Computed values

MgGa (I41/a), r2SCAN structure; r2SCAN + Boltzmann transport with a constant mean free path (remark: this method missed its lab check); 1/(e·abs(mean RH)) at 295 K 3.12 ×10²² cm⁻³; Hall mobility at 295 K normalized to a 1 nm mean free path 1.21 cm²/Vs